Computed values

| compound | space group | theory | remark | energy of mixing ΔE_mix (reference states: Mo4S3Te5 and Mo4S3Se5, both in space group Pm) [meV/atom] |
|---|---|---|---|---|
| Mo4S3Te2Se3 | Pm | LDA | doubtful: it includes the strain energy of another functional's geometry | 5.270 |
| Mo4S3Te4Se | Pm, no. 6 | PET-OMat-S (machine-learned potential) | doubtful: it includes the strain energy of another functional's geometry | 9.378 |